First-principles data

CH2C adsorbed on Al/Rh-terminated RhAl(110) | rev-vdW-DF2 | shortest C-Al distance (adsorbate C, surface Al) 1.96 Å | shortest C-Rh distance (adsorbate C, surface Rh) 2.08 Å | d(C–C) in the adsorbate 1.39 Å | C-H bond length of the adsorbed species 1.10 Å